First-principles data

intragranular diffusion of Pb in bulk Rh by r2SCAN meta-GGA (remark: this method missed its lab check) -> migration barrier of the pair of substitutional Pb and a vacancy on Rh sites 1.94 eV